Computed values

Ba2AgO3 in Immm; r²SCAN+rVV10; crystallographic density Dx: 6.65 g/cm3; decomposition energy ΔEd (compound minus competing phases): -46 meV per atom; cohesive energy per atom: 4.78 eV per atom; Fermi-level density of states: 0.10 per eV per atom